niobium cobalt telluride NbCo2Te3 in P21/m, 2D sheet, 1 layer; PBEsol+DMFT; highest long-lived on-site d-electron moment in the paramagnetic (PM) phase 1.070 μ_B; max. instantaneous d moment 1.752 μ_B; quasiparticle mass enhancement factor m*/mb 2.166
palladium silver oxide PdAgO3 in Cmmm; PBEsol+DMFT; highest long-lived on-site d-electron moment in the paramagnetic (PM) phase 0.028 μ_B; max. instantaneous d moment 1.142 μ_B
sodium lead manganese bromide Na2PbMnBr6 in R3, neutral missing Br atom (site 1 of 2), 30-atom cell; PBEsol+DMFT; highest long-lived on-site d-electron moment in the paramagnetic (PM) phase 4.869 μ_B; max. instantaneous d moment 4.882 μ_B
rubidium vanadium manganese fluoride Rb2VMnF6 in Fm-3m, Zr-for-vanadium substitution, 1 in 4; PBEsol+DMFT; highest long-lived on-site d-electron moment in the paramagnetic (PM) phase 4.929 μ_B; max. instantaneous d moment 4.936 μ_B
C-type Lu2Si2O7, Nb-for-Si substitution, 1 in 6; PBEsol+DMFT; highest long-lived on-site d-electron moment in the paramagnetic (PM) phase 0.898 μ_B; max. instantaneous d moment 1.515 μ_B
calcium cobalt nickel arsenide Ca2CoNi3As4 in C222, Mn-for-Ni substitution (4-fold site), 1 in 9; PBEsol+DMFT; highest long-lived on-site d-electron moment in the paramagnetic (PM) phase 3.389 μ_B; max. instantaneous d moment 3.575 μ_B
lanthanum manganese germanide LaMn3Ge2 in P63/mmc; PBEsol+DMFT; highest long-lived on-site d-electron moment in the paramagnetic (PM) phase 3.559 μ_B; max. instantaneous d moment 3.714 μ_B
Ti2ZnN in P63/mmc, Mo substituting for Zn, 1 in 8; PBEsol+DMFT; highest long-lived on-site d-electron moment in the paramagnetic (PM) phase 0.203 μ_B; max. instantaneous d moment 1.806 μ_B